When the point defect Ag_Si in α-quartz SiO2 (space group P3221, No. 154) (spin magnetic moments of 0 and 1 μB in charge states -1 and -2, respectively) is calculated with DD-r2SCAN (remark: a lower electronic state was found; such values missed their lab check), the vertical transition energy for radiative electron capture, initial charge state -1 is 2.82 eV, the E_opt (vertical), electron photoionization to the conduction band from charge -2 is 6.09 eV, the vertical emission energy for radiative hole capture at charge state -2 is 4.49 eV and the vertical absorption energy for exciting a valence band electron to the defect at charge -1 is 7.76 eV.
When the Sc_Si–V_C pair in 4H-SiC (space group P63mc, No. 186) (hexagonal C site plus cubic (k) Si site, M(q = 0) = 1 μ_B, M(q = -1) = 0 μ_B) is calculated with HSE06 (remark: the spin is unsure; such energies were too low in their lab check), the vertical transition energy for radiative electron capture, initial charge state 0 is 0.70 eV, the E_opt (vertical), electron photoionization to the conduction band from charge -1 is 1.55 eV, the vertical emission energy for radiative hole capture at charge state -1 is 1.59 eV and the vertical absorption energy for exciting a valence band electron to the defect at charge 0 is 2.44 eV.
When the F_O–V_O pair in corundum (Al2O3) (N↑ − N↓ equivalent to 0 μB at q = +3 and 1 μB at q = +2, higher-lying local minimum at q = +2) is calculated with DD-r2SCAN (remark: the pair isn't bound at some charges; such values missed their lab check), the vertical transition energy for radiative electron capture, initial charge state +3 is 3.61 eV, the E_opt (vertical), electron photoionization to the conduction band from charge +2 is 7.18 eV, the vertical emission energy for radiative hole capture at charge state +2 is 2.97 eV and the vertical absorption energy for exciting a valence band electron to the defect at charge +3 is 6.54 eV.
When S on O's site next to interstitial H in monoclinic HfO2 (space group P21/c) (on the O site with 3 Hf neighbours at a mean 2.08 Å, net spin 1 μB at charge +2 and 0 μB at charge +1) is calculated with HSE06 (remark: it has rearranged away from the named sites; one charge is never the lowest (negative U); such energies were too low in their lab check), the vertical transition energy for radiative electron capture, initial charge state +2 is 2.91 eV and the E_opt (vertical), electron photoionization to the conduction band from charge +1 is 5.45 eV.
We ran HSE06 on Sc on Hf's site next to interstitial H in HfZrO4 (space group Pc) (net spin 0 μB at charge 0 and 1 μB at charge -1) (remark: one charge is never the lowest (negative U); the host also self-traps holes; such energies were too low in their lab check) and found that its vertical emission energy for radiative hole capture at charge state -1 is 4.29 eV.